baddeleyite-type HfO₂, C-Si pair (CO–SiHf), charge +2, at a 3-fold site of O, C1 symmetry, local vibrational mode: the highest of 2
functional: r2SCAN
remark: its lab check passed, but had no case like this
harmonic isotopic shift Δν relative to ¹²C on ¹³C labeling of the defect's C atom: -26.5 cm⁻¹
Δω_harm (²⁸Si→³⁰Si at defect Si): -2.7 cm⁻¹
harmonic isotopic shift on replacing ¹⁶O with ¹⁸O at a site 1.43 Å from the defect's C: -9.4 cm⁻¹

diamond cubic Si (Fd-3m), Ge on Si's site next to interstitial O, charge 0, C1 but nearly Cs symmetry, local vibrational mode: the highest of 2, an asymmetric Si-O-Si stretch
functional: r2SCAN
isotopic shift in harmonic frequency when the defect's ¹⁶O is replaced by ¹⁸O: -52.8 cm⁻¹